Simulation summary

1. SrZnAsF in No. 129, (103) face: r2SCAN+rVV10 surface energy 0.87 J/m2
2. Y2SiTe in I41/amd: HSE06 density 5.07 g/cm³, energy above competing phases 66 meV/atom
3. MgTiN2 in No. 13, (111) face: r²SCAN surface energy 1.22 J/m2
4. AgZnGaS3 in No. 8: r²SCAN density 4.49 g/cm³, energy above competing phases 22 meV/atom, cohesive energy 3.39 eV/atom
5. Ca3SnTe4 in No. 166: r²SCAN volume 32.7 Å³/atom
6. Ga2GeS in No. 122: r²SCAN energy of formation -0.38 eV/atom
7. delafossite LaCuO2 in R-3m, (01-12) surface: r2SCAN+rVV10 surface energy 0.73 J/m2
8. CdGaSbS in No. 160: HSE06 lattice thermal conductivity in its best direction at 300 K by the Boltzmann equation in HSE06 11.99 W/(m K), rise in the lattice thermal conductivity in HSE06 at 300 K with one isotope of each element 2.0 %
9. TbMn4Al8 in I4/mmm: r²SCAN ratio of the second-greatest to the greatest of the three principal plasma energies 0.76, share of sunlight that a flat surface absorbs 41 %, transmittance of daylight through a film 200 nm thick 0.00 %, plasmonic quality −ε1/ε2 at 555 nm 0.03, reflectance at 555 nm 55 %, contrast of the reflectance between polarisations at 555 nm 1 points
10. Ho5SiSe5 in No. 12, (001) face: r²SCAN work function 4.06 eV
11. Cu(IO3)2 in P21: harmonic phonons (r2SCAN+U+rVV10, with PBEsol+U's Born charges) lowest optical phonon at Γ (negative if imaginary) by r2SCAN+U 72 cm⁻¹, highest phonon at Γ without the LO shift by r2SCAN+U 803 cm⁻¹, lowest phonon among the waves that double the cell (negative if imaginary) by r2SCAN+U 41 cm⁻¹, top of the phonon spectrum by r2SCAN+U 809 cm⁻¹, mean phonon frequency by r2SCAN+U 341 cm⁻¹, ratio of the lowest phonon gap's upper edge to its lower (1 if there is no gap) by r2SCAN+U 1.08
12. TlLaS2 in No. 166: r²SCAN density 5.75 g/cm³, energy above competing phases -3 meV/atom, cohesive energy 4.73 eV/atom
13. thorium brannerite (ThTi2O6): r²SCAN density 6.06 g/cm³, energy above competing phases 0 meV/atom, cohesive energy 7.21 eV/atom; vs observed: density 6.08 g/cm³ (β, brannerite, single crystal, from lattice constants, X-ray)
14. Ru2SiB2 in No. 65: r²SCAN density 8.17 g/cm³, energy above competing phases 374 meV/atom, cohesive energy 6.01 eV/atom, states at Fermi level 0.36 per eV per atom
15. CsTeSe3 in P21/c: r2SCAN+rVV10 lattice thermal conductivity along a at 300 K by the Boltzmann equation in r2SCAN 0.58 W/(m K), lattice thermal conductivity along b at 300 K by the Boltzmann equation in r2SCAN 0.57 W/(m K), lattice thermal conductivity along c at 300 K by the Boltzmann equation in r2SCAN 0.47 W/(m K), free path beyond which half of the heat is carried at 300 K by the Boltzmann equation in r2SCAN 13.6 nm, mean lattice thermal conductivity with one isotope of each element at 300 K by the Boltzmann equation in r2SCAN 0.55 W/(m K), share of the heat-carrying phonons' scattering that is by four-phonon collisions at 300 K by the Boltzmann equation in r2SCAN 8.7 %
16. CaV2O6 in C2/m: r²SCAN electronic permittivity 3.74, lowest optical vibration 113 cm⁻¹, highest vibration at Γ, with the longitudinal shift 1051 cm⁻¹, largest principal refractive index 2.07, largest principal Born charge of V 5.83 e
17. SrZnBiH in No. 129: r2SCAN+rVV10 density 6.86 g/cm³, energy above competing phases 82 meV/atom, cohesive energy 2.68 eV/atom, states at Fermi level 0.03 per eV per atom
18. Ag2HgSiSe3S in No. 8: HSE06 energy of formation -0.38 eV/atom
19. Pd4InGe in No. 62: r2SCAN, with independent particles film's extinction coefficient k at 248 nm 1.86, film's refractive index n at 248 nm 1.75
20. BaAuSn in Imm2, (110) surface: r²SCAN surface energy 0.67 J/m2
21. CaPtIn2 in No. 63, (010) face: r²SCAN work function 3.03 eV
22. Y6WO12 in R-3: HSE06 calculated band gap 4.56 eV
23. RhIrB in No. 62: r²SCAN shear modulus 96 GPa, Young's modulus 258 GPa
24. Na2AgSb in No. 63: r2SCAN's bands fitted to HSE06's (with spin-orbit coupling) band gap of the bands used, in HSE06 with spin-orbit coupling 1.01 eV
25. Cu2HgGeSe2S2 in C2: r²SCAN energy of formation -0.34 eV/atom
26. Ca2HfO4 in No. 61, wavelength: 165, thickness: 2000, diameter: 50, bias: 3, gap: HSE06, bands: semilocal: a photodiode's simulation (drift-diffusion, with HSE06's gap and AMSET on r2SCAN's bands) photodiode bandwidth 2.14 GHz, quantum efficiency at 165 nm 100 %, bandwidth-efficiency product 2.14 GHz, saturation current density 291.8 A/cm²
27. NbSb3O7 in No. 2: r2SCAN+rVV10 volume 16.0 Å³/atom
28. SrWN3 in No. 1, (01-1) face: r2SCAN+rVV10 (remark: may be polar) surface energy 1.43 J/m2
29. Ba2MnCd2As2O2 in No. 139: r²SCAN calculated band gap 0.93 eV
30. Mg2HgTe3 in No. 9: a learned potential, harmonic, on a structure that the potential relaxed and DFT didn't lowest optical phonon at Γ (negative if imaginary) by a learned potential 25 cm⁻¹, highest phonon at Γ without the LO shift by a learned potential 274 cm⁻¹, lowest phonon among the waves that double the cell (negative if imaginary) by a learned potential 22 cm⁻¹, most imaginary phonon (negative, or 0 if there is none) by a learned potential 0 cm⁻¹, top of the phonon spectrum by a learned potential 284 cm⁻¹, mean phonon frequency by a learned potential 138 cm⁻¹
31. Si2BP in No. 122: PBEsol, with HSE06's band energies weighted electron mobility, the mobility times the density-of-states mass to the power 3/2 470 cm²/(V s), electron mobility along c, where the crystal is tetragonal, trigonal or hexagonal 160 cm²/(V s)
32. Ag2GeTe2Se in No. 44: r2SCAN+rVV10 density 5.99 g/cm³, energy above competing phases 58 meV/atom, cohesive energy 3.09 eV/atom, states at Fermi level 0.20 per eV per atom